DFT results

rev-vdW-DF2 gives ordered SnS₀.₅Se₀.₅ [P2₁/m] a hole mass (harmonic mean over directions) of 0.381 m_e.